Os on Mg's site in MgO [Fm-3m] (charge +1, spin 1/2, about D4h symmetry, nucleus: O with 6 Mg at 2.07 to 2.11 Å, 4.69 Å from the atom with the most spin, mean of 8 alike) was studied in r²SCAN on HSE06 geometries (remark: in a test radical the isotropic part was over 25% off the all-electron value), where its isotropic part of the ¹⁷O hyperfine tensor equals -0.70 MHz and its anisotropic ¹⁷O hyperfine coupling constant b (A∥ = a + 2b) equals -0.31 MHz.
Within HISS, S on Si's site with added H near the interface of pseudomorphic Si0.75Ge0.25 on Si(001) (located in Si0.75Ge0.25, interface 1 at a distance of 3.3 Å) (remark: one site in one model; shallow levels aren't counted) is found to have a thermodynamically stable charge state for all Fermi levels in the Si0.75Ge0.25 gap of 1 e.
interstitial Si near the interface of SiO2 on Si(001) (model 3) (z = 1.0 Å into a-SiO2 (z = 0 at interface 1), nearest bonded atoms 3 O at q = +2, 1 H and 3 Si at q = 0) was studied in TASK (remark: one site in one model; shallow levels aren't counted; includes a wider rearrangement of the stack; the defect moves or rebonds away from this site), where its stable defect charge state q from VBM to CBM of Si equals 0.00 e.
Within r²SCAN+rVV10, the band of the C-H stretch of CH bonded to two C and Ru (the higher in wavenumber of 2 such; 6 modes per cell) at the reacting site after the step Ru(EtCp)2 → C14H17Ru* + H* (Ru(EtCp)2 dissociates at a C-H bond of an ethyl's CH3) on clean Ir(111) (1.0 nm² per periodic cell) (remark: not checked against measurements; the product may have lower forms) is found to have an IR intensity per cell with the field normal to the surface of 6.7 km/mol.
An O atom (bonded to 1 In and 2 Ga at 1.84 to 2.09 Å) in amorphous indium gallium oxide with an atomic In:Ga ratio of 1:5 (defect-free, melt-quenched sample 3) was studied in LAK on r²SCAN geometries (remark: such values missed their lab check; a learned potential made the glass), where its ¹⁷O quadrupole coupling constant (C_Q) equals 4.45 MHz.
Within HSE06 ΔSCF on r²SCAN geometries, a metal with a share of the trapped electrons at an O vacancy holding one H (charge -1; with two electrons trapped on metals) in a-InGaZnO (In:Ga:Zn = 2:1:2) (remark: not checked against measurements; a learned potential made the glass; most sites may ionize in a larger cell; some sites aren't minima in HSE06; some sites include a lasting rearrangement of the glass; most sites are probably less stable than at charge +1) is found to have a Ga 2p ΔBE spread (1σ over the 8 selected sites that are Ga) of 0.15 eV and an In 3d ΔBE spread (1σ over the 28 selected sites that are In) of 0.25 eV.
Within ωB97M-V/SMD//B3LYP-D4, Si-C bond rupture in the SiF3-CH2Cl model cluster by HF2⁻(aq), representing a pristine or plasma-processed low-k film (1 M etchant, 3 more waters treated explicitly, associative channel) (remark: this method missed its lab check; the change with temperature is unreliable) is found to have an activation free energy at 80 °C (largest rise from the reactants or any earlier minimum) of 86.7 kJ mol⁻¹ and a log10 of the Eyring rate constant per bond (s⁻¹) at 80 °C and 1 M etchant of 0.0.
Within DD-PBE0 on HSE06 geometries, a complex of substitutional Hf on the Al site and substitutional Zr on the Al site in 2H-aluminum nitride (charge 0, spin 1, about Cs symmetry, nucleus: Zr with 5 N at 2.09 to 2.79 Å, part of the defect and with the most spin) (remark: hardly checked against measurements for such a metal; the ground state is unsure; the orbital term is left out, and may be large; the isotropic part lacks core polarization) is found to have a ⁹¹Zr anisotropic hyperfine coupling constant b (A∥ = a + 2b) of -7.92 MHz.
The band of the symmetric Si-O stretch of OH bonded to Si (one mode per cell) at the reacting site before the step O-H* + (O)2Hf(C5H5)(NMe2)* → (O)3Hf(C5H5)* + HNMe2 (earlier: HfCp(NMe2)3 binds at O-H and loses NMe2 as HNMe2, then the grafted group loses NMe2 as HNMe2 to another O-H) on amorphous SiO2 with 4.1 OH per nm² (1.5 nm² cell) was studied in rev-vdW-DF2 (remark: such values missed their lab check in r2SCAN+rVV10; one small patch, and a learned potential made the glass), where its harmonic wavenumber equals 875 cm⁻¹.
the second transition state in the aqueous cleavage of the Ti-O bond of Ti(OH)3-OSi(OH)3 (a cluster model of a silicate of Ti) by H2O2 (keeping its O-O bond) (3 further explicit waters, etchant at 1 mol/L, a path on which the metal first binds the new group; at this point: H transfer) was studied in B3LYP-D4/C-PCM, where its Ti(central)–O(leaving) bond length equals 1.837 Å and its imaginary frequency (absolute value) equals 100 cm⁻¹.
Within DD-RSH-CAM, interstitial K in cubic dysprosium oxide (remark: a lower state may be missing; the carriers may be the host's own; this method missed its lab check on levels) is found to have an emission bandwidth at room temperature for hole capture by a center of charge 0 of 0.65 eV.
Within r²SCAN molecular dynamics, one impact of a neutral 25 eV Ar atom on fluorinated monoclinic HfO2(-111), with 18.3 F per nm², after adding 3.1 HF per nm² (incident along the surface normal, aim point 0.1 Å from the topmost Hf, trajectory 0.82 Å from F (1.7 Å above the top) and 0.10 Å from a top Hf, T = 0 K) (remark: the total energy wasn't well conserved; one trajectory, not a mean) is found to have a kinetic energy of the remaining atoms at the end of the simulation (318 fs) of 7.18 eV, a change in potential energy ΔU at the end of the trajectory, t = 318 fs of 8.97 eV and a time-integrated power lost through damping to the surrounding solid at the end of the 318 fs trajectory of 4.41 eV.